Calculations on the aqueous reaction H3PO4 + Ti(OH)3(NHTi(OH)3) → Ti(OH)3(OP(O)(OH)2) + Ti(OH)3(NH2) (undissociated molecules at 1 mol/L in pure water, no explicit solvent) with PBE0-D3(BJ)/SMD//B3LYP-D4 (remark: checked against only a few measurements) yield a free-energy change ΔG from reactants to products at 25 °C of -86.1 kJ mol⁻¹.
With r²SCAN, we obtain for an oxygen substitutional on phosphorus ($\mathrm{O_{P}}$) in 3C-GaP (charge -1, atom: P with 4 Ga at 2.35 to 2.76 Å, 3.3 Å from the defect) a ground-state Bader charge of P of -0.78 e and a Δq$_{Bader}$(P) relative to the pristine bulk of 0.02 e.
Calculations on SiH3(NMe2) adsorbed on a free monolayer of WS2 (0.72 intact molecules per nm²) with RPBE-D3//r2SCAN+rVV10 (remark: not checked against measurements) yield an adsorption energy E$_{ads}$ (negative = exothermic) of -0.51 eV.
With transition-state theory on ωB97M-V//r2SCAN+rVV10, we obtain for HfCl4 adsorbed on a full inhibitor layer of butylphosphonic acid (bound by BuPO3H2 + OH* → PC4H10O3* + H2O; 4.5 per nm²), less one molecule per cell, on hydroxylated m-ZrO$_{2}$(-111) slab carrying 4.5 bridging OH per nm² (1.33 nm² surface unit cell) (remark: not checked against measurements; a better pose may have been missed; the reference layer relaxed to a lower form; with estimated vibrations) a log10 of the first-order rate constant for molecular desorption in s⁻¹ at 150 °C of 11.6 and a log10 of the first-order rate constant for molecular desorption in s⁻¹ at 250 °C of 12.6.